First-principles data

Within r2SCAN meta-GGA, Fe<sub>3</sub>SiH (Pm-3m, #221) is found to have a density of 6.69 g/cm3, an atomisation energy per atom of 4.27 eV atom⁻¹ and a density of states at the Fermi level of 0.52 per eV per atom.
Within r2SCAN meta-GGA, GaAlH6 (R-3) is found to have a density of 2.50 g/cm3, a signed distance to the hull of all other phases (positive above) of 125 meV atom⁻¹ and an atomisation energy per atom of 2.46 eV atom⁻¹.